| Formula | Space group | Case | Method | Remark | Result |
|---|---|---|---|---|---|
| (01-12)-oriented Ga7Te10 surface | R32, No. 155 | terminated by 2 Ga over Te | r2SCAN+rVV10 | - | work function 4.1 eV |
| ZnSnF6 | R-3 | Sn on Zn's site | DFT-HSE06 | further charges may be stable | trap level Et − Ev (2+/0) 4.16 eV; trap depth Ec − Et (2+/0) 2.20 eV |
| (001)-oriented HgCdTe2 surface | Cm, No. 8 | terminated by Hg over Te and Cd and, on the other side, terminated by Te over Hg, Te and Cd | r2SCAN+rVV10 | - | averaged surface energy E_surf 0.52 J/m²; mean direction-averaged surface stress (tensile positive) 0.1 N/m |
| zinc-blende SiGe | F-43m, No. 216 | phosphorus–phosphorus complex (P_Si–P_Si), alloy with ordered site occupancy | DFT-HSE06 | P_Si–P_Si(+2) can rearrange into a lower defect; P_Si–P_Si can rearrange into a lower defect; P_Si(+1) can rearrange into a lower defect | binding energy (positive = bound) for Fermi level at the valence band maximum -0.29 eV; binding energy (positive = bound) for Fermi level in the middle of the gap -0.29 eV |
| (001)-oriented IrCuZn2 surface | P4/mmm, No. 123 | terminated by half a layer of Zn over IrCu | DFT-r2SCAN | - | outward shift δz of outer Zn atoms with respect to mid-slab -0.24 Å |
| SrPtAl2 | Cmcm | (100) surface, ending in SrPtAl2 over SrPtAl2 | DFT-r2SCAN | - | outward shift δz of outer Sr atoms with respect to mid-slab -0.03 Å; outward shift δz of outer Al atoms with respect to mid-slab 0.03 Å; outward shift δz of outer Pt atoms with respect to mid-slab -0.15 Å |
| (11-20)-oriented PbPtF6 surface | R-3m, No. 166 | terminated by 2 F over PbPtF2, from the bulk band edges | DFT-HSE06 | - | electron affinity 5.6 eV |
| (0001)-oriented LaInTeO6 surface | P312, No. 149 | terminated by half a layer of La over 3 O | DFT-r2SCAN | - | ESS − EV (filled surface states) 0.34 eV; mean in-plane tensile surface stress -1.5 N/m |
| Mg2Ge0.371Si0.629 | Fm-3m, No. 225 | randomly substituted solid solution | DFT-HSE06 | - | theoretical E_gap with SO coupling 0.51 eV; theoretical Eg bowing factor 0.02 eV |
| SrMg2N2 | P-3m1, No. 164 | magnesium-site vacancy (V_Mg) | r2SCAN with HSE06 band edges | - | number of singly occupied orbitals in the -1 charge state 1; number of singly occupied orbitals in the -2 charge state 0.00 |
| Ba2Ti4O9F2 | C2/m, No. 12 | titanium-site vacancy (V_Ti), Wyckoff 4i, at 0.17 0 0.23 in direct coordinates | r2SCAN with HSE06 band edges | - | trap level Et − Ev (2+/1+) 0.77 eV; trap depth Ec − Et (2+/1+) 3.35 eV; trap level Et − Ev (1+/0) 1.15 eV; trap depth Ec − Et (1+/0) 2.96 eV; trap level Et − Ev (0/1-) 1.48 eV; trap depth Ec − Et (0/1-) 2.63 eV |
| (101)-oriented Ca7NbSi2N9 surface | P21/m, No. 11 | terminated by N over Ca, from the bulk band edges | DFT-HSE06 | - | electron affinity 0.9 eV |
| LiHo3Ge2O8F2 | C2/c, No. 15 | lithium-site vacancy (V_Li) | DFT-HSE06 | further charges may be stable; 4f levels left out | trap level Et − Ev (0/1-) 0.89 eV; trap depth Ec − Et (0/1-) 5.29 eV |
| (110)-oriented GaNb3O9 surface | Pmc21, No. 26 | terminated by 2 O over Ga and O, from the bulk band edges | DFT-r2SCAN | - | E_vac − E_VBM 7.8 eV |
| low-temperature monoclinic BaBiO3 | P21/c, No. 14 | bismuth-site vacancy (V_Bi), Wyckoff position 2d (0.5, 0, 0.5) | r2SCAN with HSE06 band edges | further charges may be stable | trap level Et − Ev (3+/1+) 0.44 eV; trap depth Ec − Et (3+/1+) 0.26 eV; trap level Et − Ev (1+/0) 0.70 eV; trap depth Ec − Et (1+/0) 0.00 eV |
| (001)-oriented Zn2Sn2As3P surface | C2, No. 5 | terminated by As over Zn and, on the other side, terminated by Zn over As | r2SCAN+rVV10 | - | averaged surface energy E_surf 0.96 J/m²; mean direction-averaged surface stress (tensile positive) 1.2 N/m |